compound	space group	functional	resistivity times mean free path along worst axis [×10⁻¹⁶ Ω m²]
monoclinic La₆Sb₃AsSe₂	No. 12	r²SCAN+rVV10	29.3
orthorhombic La₁₂Co₅Sb	No. 71	r2SCAN	46.6
rhombohedral LaMgAu₄Al₂	No. 166	r2SCAN	20.7
monoclinic Y₂PtZn	No. 11	r2SCAN	24.6